Calculated properties

We ran r²SCAN+rVV10 on I4/mmm NbPd3(001) on Pbca PdS2(001) and found that its shortest nearest-neighbour distance across the interface is 2.42 Å and its potential step due to the interface dipole is 0.06 eV.